DFT results

DFT-r2SCAN gives HfTi4S8 [R-3m] an avg. Bader vol. (Hf) of 12.3 Å3, an avg. Bader vol. (Ti) of 9.2 Å3 and an avg. Bader vol. (S) of 24.3 Å3. DFT-r2SCAN predicts that ScMg2Rh3 [P-3m1] has a σ_abs/V for a small spherical nanoparticle in water at λ = 400–700 nm of 22 μm²/μm³ and a σ_abs/V for a small spherical nanoparticle in water at λ = 700–1350 nm of 6.8 μm²/μm³. DFT-r2SCAN gives BaMg7Zn5 [Imm2] a Ba-5d N(EF) per eV per Ba atom of 1.04 and a Zn-3d N(EF) per eV per Zn atom of 0.005. DFT-r2SCAN predicts that Na2MgHfSe4 [P2/m] has a formation energy of -1.51 eV/atom.